PdPtBi₂ in No. 164
functional: r2SCAN+rVV10
D_calc: 13.28 g/cc
energy above the lowest-energy combination of other phases: -7 meV/atom
energy of cohesion: 4.21 eV atom⁻¹
D(EF): 0.49 per eV per atom

InMo₃Se₃ in No. 176
functional: r2SCAN+rVV10
D_calc: 6.92 g/cc
energy above the lowest-energy combination of other phases: 6 meV/atom
energy of cohesion: 4.61 eV atom⁻¹

KAgZrS₃ in No. 63
functional: r²SCAN
D_calc: 4.00 g/cc
energy above the lowest-energy combination of other phases: 38 meV/atom
energy of cohesion: 4.39 eV atom⁻¹

Hf₄₄WB₉₀ in No. 65
functional: r²SCAN
D_calc: 11.26 g/cc
energy above the lowest-energy combination of other phases: 6 meV/atom
energy of cohesion: 7.31 eV atom⁻¹
D(EF): 0.11 per eV per atom

KSrFe4As4 in P4/mmm
functional: r²SCAN
D_calc: 5.19 g/cc
energy above the lowest-energy combination of other phases: 22 meV/atom
energy of cohesion: 3.78 eV atom⁻¹
D(EF): 0.57 per eV per atom

Cu8Ge in I4/mmm
functional: r2SCAN+rVV10
D_calc: 9.17 g/cc
energy above the lowest-energy combination of other phases: 4 meV/atom
energy of cohesion: 4.12 eV atom⁻¹
D(EF): 0.28 per eV per atom

Ba₃LaO₄ in No. 166
functional: r²SCAN
D_calc: 6.29 g/cc
energy above the lowest-energy combination of other phases: 42 meV/atom
D(EF): 0.23 per eV per atom

Zn4TeSe3 in P-43m
functional: r2SCAN+rVV10
D_calc: 5.46 g/cc
energy above the lowest-energy combination of other phases: 20 meV/atom
energy of cohesion: 2.90 eV atom⁻¹

Nb₃SI₄Cl₃ in No. 156
functional: r2SCAN+rVV10
D_calc: 5.03 g/cc
energy above the lowest-energy combination of other phases: 1 meV/atom
energy of cohesion: 4.17 eV atom⁻¹

Ti2Rh5Al in Pbam
functional: GGA-PBEsol
D_calc: 9.63 g/cc
energy above the lowest-energy combination of other phases: -35 meV/atom
D(EF): 0.56 per eV per atom

L10 MnGa in P4/mmm
functional: r²SCAN
D_calc: 7.31 g/cc
energy above the lowest-energy combination of other phases: -52 meV/atom
D(EF): 0.33 per eV per atom

Er₂OsAl₄Si₂ in No. 139
functional: r²SCAN
D_calc: 6.83 g/cc
energy above the lowest-energy combination of other phases: 20 meV/atom
D(EF): 0.38 per eV per atom

V₂Pt₃ in No. 139
functional: GGA-PBEsol
D_calc: 16.28 g/cc
energy above the lowest-energy combination of other phases: 13 meV/atom
D(EF): 0.66 per eV per atom

orthorhombic CrVO₄
functional: r²SCAN
D_calc: 4.04 g/cc
energy above the lowest-energy combination of other phases: -4 meV/atom
energy of cohesion: 5.75 eV atom⁻¹

FeCo₅ in No. 123
functional: r²SCAN
D_calc: 8.73 g/cc
energy above the lowest-energy combination of other phases: 3 meV/atom
energy of cohesion: 4.79 eV atom⁻¹
D(EF): 0.72 per eV per atom

SiSe in No. 53
functional: r²SCAN
D_calc: 3.19 g/cc
energy above the lowest-energy combination of other phases: 62 meV/atom
energy of cohesion: 3.93 eV atom⁻¹